* Si3C (space group R3m), at 2.5 GPa: GFN1-xTB (tight binding) electronic density of states near the Fermi level (within about 0.2 eV) 0.124 states/eV per atom
* Ti₂RuRh (space group Fm3̄m): PBEsol electronic density of states near the Fermi level (within about 0.2 eV) 0.898 states/eV per atom, mean carrier speed at the Fermi energy 3.290 10⁵ m/s, G_VRH 70.35 GPa, modulus of elasticity (Hill average) 190.8 GPa, C11 293.5 GPa, C12 185.0 GPa
* CsKHgF₆ (space group P3m1), on the lattice of CsRbHgF6: r2SCAN+rVV10 (remark: doubtful: the average over energy may be far from the value at the Fermi level itself, and can even change the other way) electronic density of states near the Fermi level (within about 0.2 eV) 1.031 states/eV per atom
* SnGeSi (space group C2/m), -1.6% biaxial strain in the (100) plane: rev-vdW-DF2 electronic density of states near the Fermi level (within about 0.2 eV) 0.037 states/eV per atom